DFT results

Compound & Case & Method & Remark & Result \\
\hline
GaF$_{3}$ + AlH$_{3}$ → GaHF$_{2}$ + AlH$_{2}$F (gas-phase ligand exchange) & - & PW6B95-D3(BJ)//ωB97X-D3(BJ) & not checked against measurements & 298 K enthalpy of the transition structure for elementary step 2 of 2 on the singlet PES relative to infinitely separated reactants -180.6 kJ mol⁻¹ \\
homogeneous gas-phase silylation step MoO$_{2}$Br$_{2}$ + Si$_{2}$H$_{6}$ → MoO$_{2}$(SiH$_{3}$)Br + SiH$_{3}$Br & - & PBE0-D3(BJ)//ωB97X-D3(BJ) & not checked against measurements; DFT didn't confirm the whole path; part of the path wasn't followed, so the barrier may be higher & singlet TS enthalpy at 298 K with respect to the isolated reactants 115.3 kJ mol⁻¹ \\
the gas-phase protolysis NbI5 + N2H4 → Nb(NH2NH)I4 + HI & - & PBE0-D3(BJ)//ωB97X-D3(BJ) & the same calculation in ωB97M-V missed its lab check on activation energies & 298 K enthalpy of the transition structure for elementary step 2 of 2 on the singlet PES relative to infinitely separated reactants -54.1 kJ mol⁻¹ \\
gas-phase ligand exchange Ru(Me-amd)2(CO)2 + Al(CH3)3 → Ru(Me-amd)(CH3)(CO)2 + Al(Me-amd)(CH3)2 & Me-amd: N,N'-dimethylacetamidinate & ωB97M-V//ωB97X-D3(BJ) & not checked against measurements & 298 K enthalpy of the transition structure for elementary step 1 of 2 on the singlet PES relative to infinitely separated reactants -35.6 kJ mol⁻¹ \\
gas-phase protolysis Pt(MeCp)(CH3)3 + HCOOH → Pt(HCOO)(MeCp)(CH3)2 + CH4 & - & PW6B95-D3(BJ)//ωB97X-D3(BJ) & the same calculation in ωB97M-V missed its lab check on activation energies & 298 K enthalpy of the transition structure for elementary step 2 of 2 on the singlet PES relative to infinitely separated reactants 128.8 kJ mol⁻¹ \\
gas-phase ligand exchange Ru(C2H5)Cp(CO)2 + Al(CH3)3 → Ru(CH3)Cp(CO)2 + Al(C2H5)(CH3)2 & - & r2SCAN-D4//ωB97X-D3(BJ) & not checked against measurements; a lower saddle may exist & 298 K enthalpy of the transition structure for elementary step 2 of 2 on the singlet PES relative to infinitely separated reactants 120.3 kJ mol⁻¹ \\
oxygen-transfer redox reaction MoOF$_{4}$(g) + CO(g) → MoF$_{4}$(g) + CO$_{2}$(g) & - & ωB97M-V//ωB97X-D3(BJ) & this method missed its lab check on activation energies; spin-contaminated; part of the path wasn't followed, so the barrier may be higher & singlet TS enthalpy at 298 K with respect to the isolated reactants 198.2 kJ mol⁻¹ \\
the gas-phase oxidative addition PtCl2(CO) + H2 → PtH2Cl2(CO) & - & CCSD(T)//ωB97X-D3(BJ) & the same calculation in ωB97M-V missed its lab check on activation energies; its basis overbinds saddles with such heavy atoms, so the barrier is probably too low & 298 K enthalpy of the transition structure for elementary step 2 of 2 on the singlet PES relative to infinitely separated reactants -14.3 kJ mol⁻¹ \\
gas-phase reaction Ru(C2H5)Cp(CO)2 + cyclo[CH2SiH2CH2SiH2] → Ru(CH2SiH2CH2SiH2CH2CH3)Cp(CO)2 & second reactant: a molecular model of a carbosilane ring of two Si; surface modeled: a low-k organosilicate & ωB97M-V//ωB97X-D3(BJ) & not checked against measurements; part of the path wasn't followed, so the barrier may be higher & 298 K enthalpy of the transition structure for elementary step 1 of 2 on the singlet PES relative to infinitely separated reactants 223.4 kJ mol⁻¹ \\
gas-phase oxidative addition Ir(MeCp) + CH4 → IrH(MeCp)(CH3) & - & CCSD(T)//ωB97X-D3(BJ) & the same calculation in ωB97M-V missed its lab check on activation energies; a lower saddle may exist; one step's saddle wasn't found in DFT; strong spin-orbit coupling is left out; its basis overbinds saddles with such heavy atoms, so the barrier is probably too low & 298 K enthalpy of the transition structure for elementary step 2 of 2 on the singlet PES relative to infinitely separated reactants -65.3 kJ mol⁻¹ \\
gas-phase reaction Ru(C2H5)Cp(CO)2 + SiCl(OSiH3)3 → RuCpCl(CO)2 + Si(OSiH3)3(CH2CH3) & second reactant: a molecular model of a chloride; surface modeled: silica & PBE0-D3(BJ)//ωB97X-D3(BJ) & not checked against measurements & 298 K enthalpy of the transition structure for elementary step 2 of 2 on the singlet PES relative to infinitely separated reactants 124.2 kJ mol⁻¹ \\
gas-phase ligand exchange Ru(EtCp)(dmpd) + Al(CH3)3 → Ru(dmpd)(CH3) + Al(EtCp)(CH3)2 & dmpd: 2,4-dimethylpentadienyl & r2SCAN-D4//ωB97X-D3(BJ) & not checked against measurements & 298 K enthalpy of the transition structure for elementary step 1 of 2 on the singlet PES relative to infinitely separated reactants 111.3 kJ mol⁻¹ \\
addition MoO$_{2}$I$_{2}$(g) + NH$_{3}$(g) → Mo(NH$_{2}$O)(OH)I$_{2}$(g) & - & PW6B95-D3(BJ)//ωB97X-D3(BJ) & not checked against measurements; part of the path wasn't followed, so the barrier may be higher & enthalpy of the transition state at 298 K relative to the separated reactants for step 1 of 2 on the triplet pathway 266.5 kJ mol⁻¹ \\
the gas-phase protolysis Ru(EtCp)(dmpd) + HCl → Ru(EtCp)Cl + Hdmpd & Hdmpd: 2,4-dimethyl-1,3-pentadiene, dmpd: 2,4-dimethylpentadienyl & PBE0-D3(BJ)//ωB97X-D3(BJ) & the same calculation in ωB97M-V missed its lab check on activation energies & 298 K enthalpy of the transition structure for elementary step 1 of 2 on the singlet PES relative to infinitely separated reactants 8.9 kJ mol⁻¹ \\
vapor-phase reaction of allyl(cyclopentadienyl)nickel with AlH$_{3}$ yielding cyclopentadienylnickel hydride and AlH$_{2}$(CH$_{2}$CHCH$_{2}$) & - & PW6B95-D3(BJ)//ωB97X-D3(BJ) & not checked against measurements; part of the path wasn't followed, so the barrier may be higher & enthalpy of the transition state at 298 K relative to the separated reactants for step 1 of 2 on the triplet pathway -57.5 kJ mol⁻¹ \\
gas-phase ligand exchange Ru(MeCp)2 + AlH3 → RuH(MeCp) + AlH2(MeCp) & - & PW6B95-D3(BJ)//ωB97X-D3(BJ) & not checked against measurements & 298 K enthalpy of the transition structure for elementary step 1 of 2 on the singlet PES relative to infinitely separated reactants 59.8 kJ mol⁻¹ \\
gas-phase ligand exchange Mo(CH2CHCH2)Cp(CO)2 + AlCl3 → Mo(CH2CHCH2)Cl(CO)2 + AlCpCl2 & - & PBE0-D3(BJ)//ωB97X-D3(BJ) & not checked against measurements & 298 K enthalpy of the transition structure for elementary step 1 of 2 on the singlet PES relative to infinitely separated reactants 24.8 kJ mol⁻¹ \\
gas-phase silylation Ir(EtCp)(cod) + SiH4 → Ir(SiH3)(cod) + EtCpH & EtCpH: 1-ethylcyclopentadiene, cod: 1,5-cyclooctadiene & r2SCAN-D4//ωB97X-D3(BJ) & not checked against measurements & 298 K enthalpy of the transition structure for elementary step 2 of 2 on the singlet PES relative to infinitely separated reactants 105.4 kJ mol⁻¹ \\
SiF$_{4}$ + AlH(CH$_{3}$)$_{2}$ → SiHF$_{3}$ + Al(CH$_{3}$)$_{2}$F (gas-phase ligand exchange) & - & CCSD(T)//ωB97X-D3(BJ) & not checked against measurements & 298 K enthalpy of the transition structure for elementary step 2 of 2 on the singlet PES relative to infinitely separated reactants -12.9 kJ mol⁻¹ \\
gas-phase reaction Ru(C2H5)Cp(CO)2 + HOSiH2OSiH2OH → Ru(OSiH2OSiH2OH)Cp(CO)2 + C2H6 & second reactant: a molecular model of a pair of neighbouring silanols; surface modeled: silica & ωB97M-V//ωB97X-D3(BJ) & not checked against measurements; a proton relay through the neighboring OH wasn't searched, and can be far lower; a lower saddle may exist & 298 K enthalpy of the transition structure for elementary step 2 of 2 on the singlet PES relative to infinitely separated reactants 125.7 kJ mol⁻¹ \\
gas-phase oxidative addition Ru(PhEt) + H2 → RuH2(PhEt) & PhEt: ethylbenzene & r2SCAN-D4//ωB97X-D3(BJ) (ωB97X-V for some structures) & the same calculation in ωB97M-V missed its lab check on activation energies; DFT didn't confirm the whole path & enthalpy of the transition state at 298 K relative to the separated reactants for step 2 of 2 on the triplet pathway -88.3 kJ mol⁻¹ \\
the gas-phase ligand exchange Cu(iPr-amd) + Al(CH3)3 → Cu(CH3) + Al(iPr-amd)(CH3)2 & iPr-amd: N,N'-diisopropylacetamidinate & PBE0-D3(BJ)//ωB97X-D3(BJ) & not checked against measurements & 298 K enthalpy of the transition structure for elementary step 2 of 2 on the singlet PES relative to infinitely separated reactants -133.2 kJ mol⁻¹ \\
the gas-phase ligand exchange Cu(hfac)(vtms) + AlH3 → CuH(vtms) + AlH2(hfac) & hfac: hexafluoroacetylacetonate, vtms: vinyltrimethylsilane, SiC5H12 & PW6B95-D3(BJ)//ωB97X-D3(BJ) & not checked against measurements & 298 K enthalpy of the transition structure for elementary step 2 of 2 on the singlet PES relative to infinitely separated reactants -143.4 kJ mol⁻¹ \\
gas-phase ligand exchange Ir(MeCp)(chd) + AlCl3 → Ir(chd)Cl + Al(MeCp)Cl2 & chd: 1,3-cyclohexadiene & r2SCAN-D4//ωB97X-D3(BJ) & not checked against measurements & 298 K enthalpy of the transition structure for elementary step 1 of 2 on the singlet PES relative to infinitely separated reactants 2.2 kJ mol⁻¹ \\